Q: What does HSE06 hybrid DFT give for InGaAs2 [P3m1]?
A: The calculated electronic band gap is 0.41 eV.
When Ga0.5In0.5As (alloy, F-43m) is measured, the band gap is 0.81 eV.

Task: estimate the r2SCAN0 result for BGaS₄Sr [P4/nbm, #125].
Answer: calculated minimum direct energy gap 4.608 eV

Q: What does r2SCAN meta-GGA give for CF₂Sc₂ [P3̄m1, #164] (remark: doubtful)?
A: The c-axis phonon thermal conductivity κph at room temperature is 4.575 W/(m K).

Q: What does vdW-DF give for Br₂FY [Immm, #71]?
A: The calculated electronic band gap is 3.46 eV.

Task: estimate the MS0 result for Hg2Zn2S3Te [P3m1].
Answer: calculated electronic band gap 0.00 eV

Task: estimate the EAM (force field) result for Co₂PtTi [P4/mmm, #123] (-1.5% biaxial strain parallel to (001)) (remark: doubtful: it relaxed to a cell whose proportions differ from the given one's by over 8%).
Answer: volume 13.3 A^3/atom

Q: What does PET-OMat-S (machine-learned potential) give for InGa4Al2P7 [R3m]?
A: The K0 is 74 GPa.

Task: estimate the GW (G₀W₀@HSE06) result for O₅SSeTl₂ [P1, #1] (lattice fixed to that of Cs₂SeSO₅).
Answer: calculated minimum direct energy gap 6.056 eV

Q: What does BEEF-vdW give for Ba₃In₂O₆ [I4/mmm, #139] (+1.5% shear, axes [110] and [001])?
A: The calculated minimum direct energy gap is 1.377 eV.

Q: What does HSE06 hybrid DFT give for CdLi₂Se₄Si [I4̄2m, #121]?
A: The volume is 23.9 A^3/atom.

Q: What does PBEsol+D3(BJ) give for SSnTe [P6₃mc, #186] (uniaxial strain ∥ [11̄00]: +2%)?
A: The average DOS within approximately ±0.2 eV of the Fermi level is 0.283 states/eV per atom.

Q: What does r2SCAN meta-GGA give for ordered Ge₀.₁₂₅Si₀.₈₇₅ [I4̄2m, #121] (+2% biaxial strain parallel to (001))?
A: The volume is 20.9 A^3/atom.